DFT results

Task: estimate the r²SCAN+rVV10 on rev-vdW-DF2 geometries result for an ordered monolayer of the phosphonic acid C12H27O3P (R-PO(OH)2 → RPO3H* + ½ H2, R = dodecyl) on pristine Mo(110) (4.77 molecules per nm², 1 per cell) (remark: this kind of calculation missed its lab check; such changes were mostly too negative).
Answer: work function shift relative to the uncoated surface -2.84 eV